With LC-ωPBE-D3(BJ)/SMD//B3LYP-D4 with no outer waters, we obtain for the aqueous conversion of [Ce(C4H4O6)(H2O)6]²⁺ (square antiprismatic, singlet, ligand bound by 1 alcohol O and 1 carboxyl O, protonated at alcohol O and carboxyl O) to [Ce(C4H4O6)(H2O)7]²⁺ (tricapped trigonal prismatic, singlet, ligand bound by 1 alcohol O and 1 carboxyl O, protonated at alcohol O and carboxyl O) (balanced by liquid water; ligand, in any protonation state: L-tartrate) (remark: not checked against measurements) a standard Gibbs energy change at 25 °C of 17.0 kJ/mol.
Calculations on the aqueous conversion of [Ru(C2H3O2)(H2O)5]⁺ (octahedral, singlet, ligand bound by 1 carboxyl O) to [Ru(C2H3O2)(H2O)4]⁺ (octahedral, singlet, ligand bound by 2 carboxyl O) (balanced by liquid water; ligand, in any protonation state: acetate) with PBE0-D3(BJ)/SMD//B3LYP-D4 with no outer waters (remark: not checked against measurements) yield a standard Gibbs energy change at 25 °C of 15.2 kJ/mol.
With ωB97M-V/SMD//B3LYP-D4 with no outer waters, we obtain for the aqueous conversion of [NbO(C2H3O2)(OH)2(H2O)] (distorted octahedral, singlet, ligand bound by 2 carboxyl O) to [NbO(C2H3O2)(OH)2(H2O)2] (octahedral, singlet, ligand bound by 1 carboxyl O) (balanced by liquid water; ligand, in any protonation state: acetate) (remark: not checked against measurements) a standard Gibbs energy change at 25 °C of 8.2 kJ/mol.
With PBE0-D3(BJ)/SMD//B3LYP-D4 with no outer waters, we obtain for the aqueous conversion of [ScCl(OH)(H2O)4]⁺ (octahedral, singlet) to [ScCl(OH)(H2O)5]⁺ (pentagonal bipyramidal, singlet) (balancing H2O in the liquid state) (remark: not checked against measurements) a standard Gibbs energy change at 25 °C of 21.6 kJ/mol.
With r²SCAN-D4/SMD//B3LYP-D4 with no outer waters, we obtain for the aqueous conversion of [Ca(H2O)9]²⁺ (tricapped trigonal prismatic, singlet) to [Ca(H2O)7]²⁺ (pentagonal bipyramidal, singlet) (balancing H2O in the liquid state) (remark: not checked against measurements) a standard Gibbs energy change at 25 °C of -13.0 kJ/mol.
With LC-ωPBE-D3(BJ)/SMD//B3LYP-D4 with no outer waters, we obtain for [ZrCl(OH)3(H2O)2](aq) (distorted Oh, singlet) → [ZrCl(OH)3(H2O)](aq) (TBP, singlet) (balancing H2O in the liquid state) (remark: not checked against measurements) a standard Gibbs energy change at 25 °C of 24.2 kJ/mol.
With ωB97M-V/SMD//B3LYP-D4 with no outer waters, we obtain for the aqueous conversion of [YF4(OH)(H2O)2]²⁻ (pentagonal bipyramidal, singlet) to [YF4(OH)(H2O)]²⁻ (octahedral, singlet) (balancing H2O in the liquid state) (remark: not checked against measurements) a standard Gibbs energy change at 25 °C of -15.8 kJ/mol.
Calculations on the aqueous conversion of [RuF4(H2O)2]⁻ (octahedral, doublet) to [RuF4]⁻ (square planar, quartet) (balanced by liquid water) with ωB97M-V/SMD//B3LYP-D4 with no outer waters (remark: not checked against measurements) yield a standard Gibbs energy change at 25 °C of 33.7 kJ/mol.
Calculations on the aqueous conversion of [Al(C3H6NO3)(H2O)4]²⁺ (octahedral, singlet, ligand bound by 1 amine N and 1 carboxyl O, protonated at alcohol O) to [Al(C3H7NO3)(OH)(H2O)4]²⁺ (octahedral, singlet, ligand bound by 1 carboxyl O, protonated at alcohol O and amine N) (balanced by liquid water; ligand, in any protonation state: L-serinate) with r²SCAN-D4/SMD//B3LYP-D4 with no outer waters (remark: not checked against measurements) yield a standard Gibbs energy change at 25 °C of 0.2 kJ/mol.
With LC-ωPBE-D3(BJ)/SMD//B3LYP-D4 with no outer waters, we obtain for the aqueous conversion of [Cd(C3H4N2)(H2O)5]²⁺ (octahedral, singlet, ligand bound by 1 ring N, protonated at ring N) to [Cd(C3H4N2)(H2O)4]²⁺ (trigonal bipyramidal, singlet, ligand bound by 1 ring N, protonated at ring N) (balanced by liquid water; ligand, in any protonation state: pyrazole) (remark: not checked against measurements) a standard Gibbs energy change at 25 °C of 3.5 kJ/mol.
Calculations on the aqueous conversion of [Pb(HO2)(H2O2)(OH)] (distorted trigonal pyramidal, singlet, ligand bound by 1 O and 1 OH, protonated at O ×2 and coordinated O) to [Pb(HO2)2(H2O)] (trigonal pyramidal, singlet, ligand bound by 2 O, protonated at O ×2) (balanced by liquid water; ligand, in any protonation state: peroxide) with LC-ωPBE-D3(BJ)/SMD//B3LYP-D4 with no outer waters (remark: not checked against measurements) yield a standard Gibbs energy change at 25 °C of 1.6 kJ/mol.
Calculations on the aqueous conversion of [CrCl2(OH)2(H2O)2]⁻ (octahedral, quartet) to [CrCl2(OH)2(H2O)]⁻ (square pyramidal, quartet) (balancing H2O in the liquid state) with LC-ωPBE-D3(BJ)/SMD//B3LYP-D4 with no outer waters (remark: not checked against measurements) yield a standard Gibbs energy change at 25 °C of 17.7 kJ/mol.
Calculations on the aqueous conversion of [Cu(C7H4O3)(H2O)4] (octahedral, doublet, ligand bound by 1 carboxyl O and 1 phenolic O) to [Cu(C7H4O3)(H2O)3] (square pyramidal, doublet, ligand bound by 1 carboxyl O and 1 phenolic O) (balanced by liquid water; ligand, in any protonation state: salicylate) with r²SCAN-D4/SMD//B3LYP-D4 with no outer waters (remark: not checked against measurements) yield a standard Gibbs energy change at 25 °C of -5.7 kJ/mol.
Calculations on the aqueous conversion of [Co(OH)2(H2O)4] (octahedral, quartet) to [Co(OH)2(H2O)3] (trigonal bipyramidal, quartet) (balancing H2O in the liquid state) with ωB97M-V/SMD//B3LYP-D4 with no outer waters (remark: not checked against measurements) yield a standard Gibbs energy change at 25 °C of -10.5 kJ/mol.
Calculations on the aqueous conversion of [Bi(C4H4O6)(H2O)5]⁺ (distorted pentagonal bipyramidal, singlet, ligand bound by 1 alcohol O and 1 carboxyl O, protonated at alcohol O and carboxyl O) to [Bi(C4H4O6)(H2O)2]⁺ (square pyramidal, singlet, ligand bound by 1 alcohol O, 1 alcohol OH and 1 carboxyl O, protonated at carboxyl O and coordinated alcohol O) (balanced by liquid water; ligand, in any protonation state: L-tartrate) with r²SCAN-D4/SMD//B3LYP-D4 with no outer waters (remark: not checked against measurements) yield a standard Gibbs energy change at 25 °C of 11.1 kJ/mol.
Calculations on the aqueous conversion of [Cu(C2H2N3)(H2O)5]⁺ (octahedral, doublet, ligand bound by 1 ring N) to [Cu(C2H2N3)(H2O)4]⁺ (square pyramidal, doublet, ligand bound by 1 ring N) (balanced by liquid water; ligand, in any protonation state: 1,2,4-triazole) with LC-ωPBE-D3(BJ)/SMD//B3LYP-D4 with no outer waters (remark: not checked against measurements) yield a standard Gibbs energy change at 25 °C of -4.0 kJ/mol.